DFT results

When an ordered monolayer of the alcohol C4H10O (R-OH → RO* + H*, R = butyl, H* on a surface anion) on bare (1-102) surface of α-Al2O3 is calculated with BEEF-vdW on rev-vdW-DF2 geometries (remark: this kind of calculation missed its lab check; at one density or more, protons moved, so the layer isn't quite the equation's product), the packing density with the lowest energy per molecule (out of 2.74 and 4.11) is 4.11 molecules/nm².
When the carbon-fluorine pair (C_Si–F_C) in 4H-silicon carbide [P6_3mc] (4H polytype, charge 0, spin 1/2, on the hexagonal site of Si and the quasi-cubic site of C, about Cs symmetry, nucleus: C with 1 C at 1.57 Å and 3 Si at 1.91 to 2.00 Å, 1.57 Å from the atom with the most spin) is calculated with PBEsol on HSE06 geometries, the isotropic ¹³C hyperfine coupling a is -16.0 MHz, the axial ¹³C hyperfine coupling b (A∥ = a + 2b) is 0.88 MHz and the net spin on the atom (in its Voronoi cell) is 0.013 electrons.
When Ru(trimethylenemethane)(CO)3* → Ru(CO)3* + trimethylenemethane* on Ru(10-15) precovered with 11.8 H per nm² (1.69 nm² cell, tmm: trimethylenemethane) is calculated with harmonic transition-state theory on optB88-vdW//rev-vdW-DF2 (remark: the same calculation in rev-vdW-DF2 missed its lab check on clean surfaces' barriers; may be too fast, as any rise to the separated fragments isn't counted), the log10 of the reaction probability per collision from the gas (300 °C, if the layer doesn't block it) is 0.0.
When an O atom (bonded to 2 In and 2 Ga; 2.32 Å from the defect) at an O vacancy (charge +2; the missing O was bonded to 2 In and 2 Ga; nearest metals In at 1.8 Å, Ga at 2.1 Å, In at 2.2 Å, Ga at 2.6 Å and Ga at 3.4 Å) in amorphous In-Ga oxide (In:Ga = 2:1) is calculated with r2SCAN (remark: such values missed their lab check; a learned potential made the glass; includes a lasting rearrangement of the glass), the quadrupole coupling C_Q of ¹⁷O is 1.76 MHz and the field-gradient asymmetry η is 0.33.
When a single interstitial Hf atom in a-Ti47N33O20 (optimized from starting points in the largest free-volume pockets, avg. over sites) is calculated with RPBE on r2SCAN geometries (remark: the same calculation in r2SCAN missed its lab check; a learned potential made the glass; single hops understate the barrier to diffusion), the barrier of the easiest single hop is 1.52 eV and the solution energy at the easiest hop's saddle (against bulk Hf) is 1.27 eV.
When the reaction GaCl(g) + NH2* → NH(GaHCl)* (insertion in a surface bond) at a surface Al atom on H/AlN(0001), with the reaction site excluded from the H coverage (three out of four top-layer atoms carry H, as does an Al next to the site, 1.00 nm² simulation cell) is calculated with r2SCAN+rVV10 (remark: other bonds change too; the surface rearranged as it relaxed), the zero-point correction to the reaction energy (from the separated reactants to the product) is -0.09 eV.
We ran ωB97X-D3(BJ) on the gas-phase oxidative addition Mo(EtCp)2 + Si2H6 → Mo(EtCp)2(SiH3)2 and found that its Si-Si distance (broken bond, in the product) is 3.05 Å, its Si-Si Mayer bond order (broken bond, in the product) is 0.06, its Mo-Si distance (new bond in the product) is 2.49 Å and its Hirshfeld charge on the Mo in the product is 0.29 e.
We ran RPBE//r2SCAN+rVV10 on the etch step (*N)SnF3 + HCl(g) → *NH + SnClF3(g) (HCl breaking the last Sn-N back bond; once the site has reacted with 2 HF; Sn in place of the reacting Si atom; the site also has a dative bond to *NH; the site also has a dative bond to *NH2) on (0001) surface of β-Si3N4 terminated by NH2 (6.0 nm⁻²) and NH (6.0 nm⁻²) (1.50 nm² surface cell) (remark: r2SCAN+rVV10 missed its lab check on barriers; a higher saddle may lie on the way; the saddle covers only a later part of the step) and found that its overall barrier (largest rise from any state to a later one, desorption included) is 1.16 eV.
When the third transition state in the aqueous cleavage of the Si-Si bond of SiF3-SiH2PH2 (a cluster model of phosphorus-doped silicon) by OH⁻ (3 further explicit waters, etchant at 1 mol/L, associative path; at this point: 2 H transfers) is calculated with B3LYP-D4/C-PCM, the Si-Si distance (bond to the leaving group) is 4.267 Å and the magnitude of the imaginary frequency is 329 cm-1.
We ran DD-r2SCAN on the niobium-vacancy pair (Nb_Zr–V_O) in monoclinic zirconium dioxide (lowest-energy configuration for each charge state) (remark: not checked against measurements) and found that its relaxation volume (charge +1, Fermi level at the valence band top) is -6.2 Å³, its relaxation volume (charge +1, Fermi level at the conduction band bottom) is -5.9 Å³, its slope of the formation energy with tensile biaxial strain in the (001) plane (charge +1, Fermi level at the valence band top) is 108 meV/% and its slope of the formation energy with tensile strain under uniaxial stress along [100] (charge +1, Fermi level at the valence band top) is 60 meV/%.
When SiH2CH3 adsorbed on Ru/Si-terminated CsCl-type RuSi(110) precovered with 2.1 tmm per nm² (0.97 nm² cell, tmm: trimethylenemethane) is calculated with RPBE//rev-vdW-DF2 (remark: the same calculation in rev-vdW-DF2 missed its lab check on clean surfaces), the formation energy (against CH4(g), SiH4(g) and H2(g)) is -0.25 eV and the change in adsorption energy from the clean surface (positive if weaker) is 0.18 eV.
We ran HSE06 on iridium at the lanthanum position (Ir_La) in hexagonal lanthana (remark: this charge state isn't settled) and found that its distance from the Ir atom to its nearest neighbour, O (charge +6) is 1.87 Å, its displacement of the Ir atom from the lattice site (charge +6) is 0.55 Å, its distance from the Ir atom to its nearest neighbour, O (charge +3) is 1.94 Å, its displacement of the Ir atom from the lattice site (charge +3) is 0.25 Å, its distance from the Ir atom to its nearest neighbour, O (charge +2) is 1.99 Å and its displacement of the Ir atom from the lattice site (charge +2) is 0.27 Å.
When P migration by the interstitial mechanism in TiAlN2 [I41/amd] (at rest P takes a site of N and pushes that atom out) is calculated with PBEsol on rescaled r2SCAN geometries (remark: not checked against measurements; the small cell strains the interstitial, raising its energy; the small cell strains the saddle, raising its energy), the migration barrier for diffusion in three dimensions (without zero-point energy) is 2.03 eV and the migration barrier for diffusion in three dimensions (with zero-point energy from r2SCAN) is 2.01 eV.
We ran DD-PBE0 on HSE06 geometries on Ta on Hf's site in HfZrO4 [Pc] (polar orthorhombic phase, Hf and Zr in alternate (001) planes, charge -1, spin 1, about C1 symmetry, nucleus: Ta with 7 O at 2.11 to 2.30 Å, part of the defect and with the most spin) and found that its net spin on the atom (in its Voronoi cell) is 1.240 electrons.
When a single Cl atom inserted into amorphous Mo2C (single model, ground-state site, Mo neighbours (2.34, 2.38, 2.38, 2.45, 2.95 Å), ZPE not included) is calculated with RPBE on rescaled r2SCAN geometries (remark: not checked against measurements; the glass itself settled at a site, which makes this unsure; a site's energy may be too low, if the glass itself settled; a most stable site has a host atom moved to another place, and a lower one may have been missed; a learned potential made the glass), the solution energy at the most stable site (per atom, from Cl2 gas) is 1.44 eV.
When a single interstitial Mg atom in a-Y2O3 (EF halfway between the valence and conduction band edges) is calculated with PBEsol on r2SCAN geometries (remark: not checked against measurements; a learned potential made the glass), the most stable charge state is 2 e.
We ran r2SCAN ΔSCF on r2SCAN+rVV10 geometries on a surface Hf atom (bonded to 5 O and F; 4.0 Å below the adsorbate-free surface's top heavy atom) beside reacted SiCl4 (split into Cl3Si (on O) and Cl (on Hf)) on amorphous HfO2 surface at a coverage of 6.7 F atoms per nm² (0.84 nm⁻² coverage) (remark: its lab check passed, but had no case like this; one small patch, and a learned potential made the glass; the surface is metastable, as it has a lower form; other products may be lower; less sure for a transition metal in a compound) and found that its core-level Hf 4f7/2 binding-energy shift (relative to the substrate's own line) is 0.65 eV, its initial-state part of the Hf 4f7/2 shift (relative to the substrate's own line) is 0.61 eV and its final-state (screening) part of the Hf 4f7/2 shift (relative to the substrate's own line) is 0.04 eV.
We ran r2SCAN on a single interstitial Zr atom in a-Si3N4 (defect charge +1, energetically preferred site of each cell, arithmetic mean over cells) (remark: a learned potential made the glass; the guest binds to a flaw of the glass in some cells; an electronic state is unsure) and found that its Bader charge of Zr is 1.91 e and its net spin moment is 1 μB.
We ran rev-vdW-DF2 on r2SCAN+rVV10 geometries on one Ar atom in amorphous As2Se3 network (most favorable site in one cell, center to nearest glass atom 2.79 Å before insertion, shortest contact after insertion 3.57 Å for Ar–Se) (remark: not checked against measurements; a learned potential made the glass) and found that its solution energy (from the free gas, negative if bound) is -0.13 eV.
We ran rev-vdW-DF2 on SiH4* dissociation to SiH3* and H* on the Co/Si-terminated CoSi(100) surface at a preadsorbed CH2CHCH2 coverage of 3.4 nm⁻² (surface cell area 1.17 nm²) (remark: this method missed its lab check on clean surfaces' barriers; the layer rearranges into a higher form than its reference, and a lower one may exist; the clean surface's value is doubtful) and found that its energy of the transition state less that on the clean surface, both relative to the gas is 0.35 eV.
When the carbon-sodium pair (C_Si–Na_i) in α-quartz silica [P3_221] (charge 0, spin 1/2, about C1 symmetry, nucleus: Si with 4 O at 1.60 to 1.65 Å, 2.65 Å from the atom with the most spin) is calculated with r2SCAN on HSE06 geometries (remark: the isotropic part lacks core polarization), the isotropic ²⁹Si hyperfine coupling a is -17.6 MHz and the axial ²⁹Si hyperfine coupling b (A∥ = a + 2b) is -2.01 MHz.
When the pre-reactive complex for the protonolysis reaction Ta(CH3)3Cl2 + N2H4 → Ta(NH2NH)(CH3)2Cl2 + CH4 in the gas phase (in the singlet electronic state) is calculated with ωB97X-D3(BJ), the entropy at 298 K and 1 bar relative to the separated reactants is -194.1 J/(mol K) and the total Hirshfeld charge on the first reactant's atoms is -0.42 e.
We ran r2SCAN-D4//ωB97X-D3(BJ) (ωB97X-V for some structures) on the gas-phase ligand exchange Ru(acac)2(CO)2 + Al(CH3)3 → Ru(acac)(CH3)(CO)2 + Al(acac)(CH3)2 (acac: acetylacetonate) (remark: not checked against measurements) and found that its activation enthalpy at 298 K (from separated reactants, singlet path) is 22.6 kJ/mol.
When a single Al adatom at an A step (with a square microfacet) of Mg(0001) is calculated with RPBE (remark: the adatom is metastable, as it's lower once it enters or rearranges the surface), the energy at the step's foot relative to the terrace is -0.930 eV.